Sn8Mn11 (100) [Pnma]
functional: r2SCAN
energy of hydrogen adsorption with the regularized-restored SCAN (r²SCAN) functional: -0.70 eV
energy of chlorine adsorption with the regularized-restored SCAN (r²SCAN) functional: -2.19 eV
E_ads(H) − E_ads(Cl) (r2SCAN): 1.49 eV